Relaxed structures from a DFT study of cyclo[CH2CH2CH2CHCHCH] adsorbed on Si-terminated hexagonal MoSi2(10-11)

They can include metastable forms and reference structures, such as a clean host or a free molecule. Learned potentials proposed many of the starting structures, and made any amorphous part.

A slab (C6H9Mo18Si42), relaxed in rev-vdW-DF2 with the first 27 atoms held:
75
Lattice="10.3614 0 0 -1.1248 10.3002 0 0 0 25" pbc="T T F"
Si 4.466 0.665 6
Si 9.451 2.389 6.018
Si 7.545 4.098 6
Si 2.169 5.822 6.018
Si 0.262 7.532 6
Si 5.248 9.255 6.018
Si 1.502 1.751 6.596
Si 4.58 5.184 6.596
Si 7.659 8.617 6.596
Si 7.383 1.099 7.139
Mo 5.476 2.832 7.148
Si 0.1 4.532 7.139
Mo 8.555 6.265 7.148
Si 3.179 7.965 7.139
Mo 1.273 9.699 7.148
Mo 9.818 0.487 7.717
Mo 2.536 3.92 7.717
Mo 5.614 7.354 7.717
Si 3.408 1.566 8.296
Mo 8.417 3.292 8.287
Si 6.487 4.999 8.296
Mo 1.134 6.726 8.287
Si -0.796 8.433 8.296
Mo 4.213 10.159 8.287
Si 0.491 2.657 8.839
Si 3.57 6.09 8.839
Si 6.649 9.524 8.839
Si 1.386 0.369 9.385
Si 6.375 2.113 9.426
Si 4.471 3.804 9.369
Si 9.437 5.54 9.437
Si 7.548 7.234 9.364
Si 2.148 8.961 9.412
Si 8.772 1.475 10.065
Si 1.476 4.909 10.073
Si 4.568 8.341 10.066
Si 4.3 0.811 10.53
Mo 2.339 2.55 10.536
Mo 5.428 5.992 10.467
Mo 8.504 9.415 10.476
Si 7.363 4.28 10.586
Si 0.069 7.667 10.628
Mo 2.519 7.062 11.124
Mo 6.715 0.193 11.184
Mo 9.79 3.622 11.193
Mo 5.264 3.051 11.614
Mo 8.318 6.5 11.592
Mo 1.068 9.897 11.62
Si 0.265 1.206 11.809
Si 3.371 4.717 11.783
Si 6.454 8.135 11.814
Si 7.671 2.411 12.221
Si 3.489 9.239 12.216
Si 0.329 5.843 12.396
Si 3.446 1.56 12.737
Si 1.383 3.393 12.756
Si 6.306 5.179 12.823
Si 4.545 6.866 12.805
Si 9.351 8.581 12.812
Si 7.623 10.281 12.848
H 9 4.146 14.22
C 0.887 5.865 14.314
C 1.87 4.763 14.417
H 1.374 6.843 14.447
H 2.935 4.996 14.491
C 1.438 3.398 14.724
H 9.282 6.442 15.044
H 2.252 2.755 15.079
H 10.062 2.199 15.233
C 9.453 4.29 15.214
C -0.305 5.693 15.276
C 0.124 3.19 15.471
H 8.633 4.199 15.944
H 0.053 5.906 16.301
H 0.38 3.172 16.548

A slab (C6H9Mo18Si42), relaxed in rev-vdW-DF2 with the first 27 atoms held:
75
Lattice="10.3614 0 0 -1.1248 10.3002 0 0 0 25" pbc="T T F"
Si 4.466 0.665 6
Si 9.451 2.389 6.018
Si 7.545 4.098 6
Si 2.169 5.822 6.018
Si 0.262 7.532 6
Si 5.248 9.255 6.018
Si 1.502 1.751 6.596
Si 4.58 5.184 6.596
Si 7.659 8.617 6.596
Si 7.383 1.099 7.139
Mo 5.476 2.832 7.148
Si 0.1 4.532 7.139
Mo 8.555 6.265 7.148
Si 3.179 7.965 7.139
Mo 1.273 9.699 7.148
Mo 9.818 0.487 7.717
Mo 2.536 3.92 7.717
Mo 5.614 7.354 7.717
Si 3.408 1.566 8.296
Mo 8.417 3.292 8.287
Si 6.487 4.999 8.296
Mo 1.134 6.726 8.287
Si -0.796 8.433 8.296
Mo 4.213 10.159 8.287
Si 0.491 2.657 8.839
Si 3.57 6.09 8.839
Si 6.649 9.524 8.839
Si 1.387 0.379 9.396
Si 6.369 2.124 9.422
Si 4.456 3.813 9.384
Si 9.443 5.535 9.421
Si 7.544 7.226 9.36
Si 2.146 8.954 9.404
Si 8.754 1.469 10.053
Si 4.567 8.347 10.066
Si 1.5 4.937 10.179
Si 4.304 0.801 10.48
Mo 2.356 2.572 10.537
Mo 5.421 5.998 10.479
Mo 8.505 9.407 10.485
Si 7.342 4.276 10.57
Si 0.083 7.64 10.64
Mo 2.538 7.119 11.116
Mo 6.714 0.205 11.159
Mo 9.749 3.611 11.153
Mo 5.264 3.053 11.605
Mo 8.315 6.481 11.58
Mo 1.076 9.889 11.625
Si 6.489 8.159 11.801
Si 0.156 1.092 11.854
Si 3.352 4.679 12.034
Si 7.666 2.424 12.217
Si 3.517 9.248 12.224
Si 0.229 5.726 12.348
Si 3.557 1.499 12.681
Si 1.191 3.066 12.704
Si 6.322 5.156 12.827
Si 4.655 6.957 12.803
Si 9.319 8.55 12.823
Si 7.553 10.249 12.912
H 1.853 6.916 13.77
C 2.462 4.84 13.89
C 1.365 5.931 13.899
C 1.911 3.491 14.395
H 3.32 5.151 14.519
H 2.763 2.82 14.606
H 9.558 4.372 14.755
C 0.58 5.97 15.224
H -0.181 6.767 15.177
C -0.066 4.623 15.54
C 1.002 3.535 15.63
H 0.546 2.544 15.784
H 1.279 6.245 16.038
H 1.639 3.733 16.513
H 9.739 4.679 16.489

A slab (C6H9Mo18Si42), relaxed in rev-vdW-DF2 with the first 27 atoms held:
75
Lattice="10.3614 0 0 -1.1248 10.3002 0 0 0 25" pbc="T T F"
Si 4.466 0.665 6
Si 9.451 2.389 6.018
Si 7.545 4.098 6
Si 2.169 5.822 6.018
Si 0.262 7.532 6
Si 5.248 9.255 6.018
Si 1.502 1.751 6.596
Si 4.58 5.184 6.596
Si 7.659 8.617 6.596
Si 7.383 1.099 7.139
Mo 5.476 2.832 7.148
Si 0.1 4.532 7.139
Mo 8.555 6.265 7.148
Si 3.179 7.965 7.139
Mo 1.273 9.699 7.148
Mo 9.818 0.487 7.717
Mo 2.536 3.92 7.717
Mo 5.614 7.354 7.717
Si 3.408 1.566 8.296
Mo 8.417 3.292 8.287
Si 6.487 4.999 8.296
Mo 1.134 6.726 8.287
Si -0.796 8.433 8.296
Mo 4.213 10.159 8.287
Si 0.491 2.657 8.839
Si 3.57 6.09 8.839
Si 6.649 9.524 8.839
Si 1.386 0.373 9.374
Si 6.361 2.084 9.425
Si 4.47 3.806 9.388
Si 9.455 5.541 9.425
Si 7.546 7.235 9.376
Si 2.163 8.982 9.419
Si 8.775 1.472 10.077
Si 1.49 4.905 10.066
Si 4.563 8.338 10.056
Mo 2.342 2.552 10.484
Si 7.378 4.237 10.512
Mo 8.501 9.42 10.483
Si 4.279 0.832 10.584
Mo 5.412 5.978 10.554
Si 0.071 7.707 10.577
Mo 6.707 0.181 11.174
Mo 9.79 3.619 11.181
Mo 2.483 7.07 11.156
Mo 5.267 3.034 11.629
Mo 8.359 6.474 11.613
Mo 1.06 9.917 11.602
Si 0.315 1.27 11.83
Si 3.364 4.695 11.821
Si 6.476 8.133 11.809
Si 7.685 2.373 12.228
Si 0.391 5.827 12.205
Si 3.444 9.267 12.236
Si 6.588 4.962 12.719
Si 8.787 0.001 12.84
Si 3.216 1.712 12.823
Si 1.505 3.439 12.844
Si 4.465 6.991 12.764
Si 9.408 8.595 12.824
H 1.822 7.037 14.33
C 4.587 6.946 14.713
H 5.574 6.504 14.939
H 5.502 8.964 14.881
H 3.345 5.165 14.983
C 4.59 8.396 15.088
C 3.466 6.168 15.423
C 2.139 6.932 15.382
C 3.533 9.018 15.648
H 1.395 8.953 15.667
H 1.352 6.35 15.888
H 3.623 10.079 15.902
C 2.248 8.332 15.995
H 3.774 6.019 16.475
H 2.167 8.285 17.098

A slab (C6H9Mo18Si42), relaxed in rev-vdW-DF2 with the first 27 atoms held:
75
Lattice="10.3614 0 0 -1.1248 10.3002 0 0 0 25" pbc="T T F"
Si 4.466 0.665 6
Si 9.451 2.389 6.018
Si 7.545 4.098 6
Si 2.169 5.822 6.018
Si 0.262 7.532 6
Si 5.248 9.255 6.018
Si 1.502 1.751 6.596
Si 4.58 5.184 6.596
Si 7.659 8.617 6.596
Si 7.383 1.099 7.139
Mo 5.476 2.832 7.148
Si 0.1 4.532 7.139
Mo 8.555 6.265 7.148
Si 3.179 7.965 7.139
Mo 1.273 9.699 7.148
Mo 9.818 0.487 7.717
Mo 2.536 3.92 7.717
Mo 5.614 7.354 7.717
Si 3.408 1.566 8.296
Mo 8.417 3.292 8.287
Si 6.487 4.999 8.296
Mo 1.134 6.726 8.287
Si -0.796 8.433 8.296
Mo 4.213 10.159 8.287
Si 0.491 2.657 8.839
Si 3.57 6.09 8.839
Si 6.649 9.524 8.839
Si 1.383 0.357 9.364
Si 6.355 2.124 9.42
Si 4.467 3.815 9.383
Si 9.435 5.527 9.407
Si 7.547 7.236 9.377
Si 2.166 8.963 9.414
Si 1.466 4.898 10.031
Si 8.76 1.474 10.062
Si 4.572 8.371 10.175
Mo 2.345 2.54 10.478
Mo 5.441 6.009 10.499
Si 0.102 7.662 10.497
Si 4.256 0.794 10.615
Si 7.364 4.254 10.561
Mo 8.462 9.396 10.561
Mo 6.678 0.302 11.094
Mo 9.789 3.63 11.128
Mo 2.519 7.017 11.181
Mo 5.278 3.073 11.617
Mo 8.382 6.445 11.599
Mo 1.053 9.902 11.59
Si 3.215 4.539 11.795
Si 0.351 1.286 11.855
Si 6.503 8.105 11.869
Si 0.432 5.774 12.214
Si 7.707 2.444 12.262
Si 3.32 9.119 12.309
Si 8.766 0.232 12.724
Si -0.693 8.381 12.692
Si 3.182 1.724 12.816
Si 6.424 5.144 12.811
Si 1.37 3.391 12.905
Si 4.331 6.316 12.878
H 6.125 0.309 13.249
C 4.652 9.579 13.598
C 5.917 8.699 13.655
H 5.739 7.821 14.306
C 7.043 9.57 14.28
H 7.829 8.907 14.679
H 4.66 0.484 15.024
H 7.394 1.206 14.996
C 4.11 9.842 15.027
H 3.401 9.04 15.297
C 7.642 0.204 15.399
C 5.261 9.916 16.049
H 8.439 0.366 16.14
H 5.489 8.91 16.438
H 6.079 0.225 16.913

A slab (C6H9Mo18Si42), relaxed in rev-vdW-DF2 with the first 27 atoms held:
75
Lattice="10.3614 0 0 -1.1248 10.3002 0 0 0 25" pbc="T T F"
Si 4.466 0.665 6
Si 9.451 2.389 6.018
Si 7.545 4.098 6
Si 2.169 5.822 6.018
Si 0.262 7.532 6
Si 5.248 9.255 6.018
Si 1.502 1.751 6.596
Si 4.58 5.184 6.596
Si 7.659 8.617 6.596
Si 7.383 1.099 7.139
Mo 5.476 2.832 7.148
Si 0.1 4.532 7.139
Mo 8.555 6.265 7.148
Si 3.179 7.965 7.139
Mo 1.273 9.699 7.148
Mo 9.818 0.487 7.717
Mo 2.536 3.92 7.717
Mo 5.614 7.354 7.717
Si 3.408 1.566 8.296
Mo 8.417 3.292 8.287
Si 6.487 4.999 8.296
Mo 1.134 6.726 8.287
Si -0.796 8.433 8.296
Mo 4.213 10.159 8.287
Si 0.491 2.657 8.839
Si 3.57 6.09 8.839
Si 6.649 9.524 8.839
Si 1.385 0.373 9.375
Si 6.356 2.078 9.423
Si 4.47 3.804 9.383
Si 9.454 5.543 9.424
Si 7.543 7.238 9.377
Si 2.161 8.986 9.416
Si 8.775 1.473 10.08
Si 1.483 4.905 10.066
Si 4.56 8.341 10.067
Mo 2.342 2.555 10.482
Si 7.38 4.237 10.489
Mo 8.503 9.422 10.477
Si 4.281 0.83 10.592
Mo 5.405 5.973 10.577
Si 0.059 7.708 10.576
Mo 2.459 7.08 11.126
Mo 6.714 0.18 11.195
Mo 9.794 3.621 11.175
Mo 5.271 3.031 11.617
Mo 8.356 6.475 11.615
Mo 1.06 9.918 11.604
Si 0.324 1.278 11.836
Si 3.355 4.694 11.8
Si 6.46 8.113 11.825
Si 7.686 2.394 12.23
Si 0.403 5.843 12.22
Si 3.442 9.25 12.241
Si 6.638 4.933 12.722
Si 8.798 0.004 12.823
Si 3.215 1.722 12.823
Si 1.517 3.458 12.849
Si 4.396 6.998 12.783
Si 9.408 8.597 12.824
H 6.516 8.179 14.594
C 4.264 6.55 14.673
H 4.628 4.362 14.786
H 3.186 6.326 14.771
C 5.06 5.336 15.03
H 4.156 8.666 15.221
C 4.647 7.742 15.568
C 6.163 7.931 15.611
C 6.247 5.4 15.675
H 7.946 6.692 15.729
H 6.761 4.466 15.927
C 6.902 6.677 16.095
H 6.427 8.796 16.24
H 4.264 7.537 16.585
H 6.984 6.671 17.199
